Simulation summary

According to LAK on r2SCAN geometries, an O atom (bonded to 1 In and 2 Zn; 3.22 Å from the defect) at an O vacancy holding one H (charge +1; as H on metal; the missing O was bonded to 1 In, 2 Ga and 1 Zn; nearest metals Ga at 1.7 Å, In at 2.5 Å, Ga at 2.6 Å, Zn at 2.7 Å and Ga at 3.4 Å) in underdense amorphous InGaZnO4 of density 5.53 g/cm³ (remark: such values missed their lab check; a learned potential made the glass) has a C_Q (e²qQ/h) of ¹⁷O of 4.94 MHz.

At the LAK on r2SCAN geometries level, an O atom (bonded to 1 In and 2 Ga; to 1 In and 3 Ga without the defect; 3.98 Å from the defect) at an O vacancy holding one H (charge +1; as H on metal; the missing O was bonded to 1 In and 2 Ga; nearest metals Ga at 1.8 Å, In at 1.9 Å, Ga at 2.2 Å, Ga at 3.6 Å and Ga at 3.7 Å) in amorphous In-Ga-Zn-O (In:Ga:Zn = 1:2:1) (remark: such values missed their lab check; a learned potential made the glass; includes a lasting rearrangement of the glass) shows a C_Q (e²qQ/h) of ¹⁷O of 4.68 MHz.